First-principles data

Calculations on I4_1md TaAs(103) grown on R-3m Sb2Te3(0001) with r2SCAN+rVV10 (remark: this method failed a lab check: work of separation) yield a work of separation of 0.470 J/m².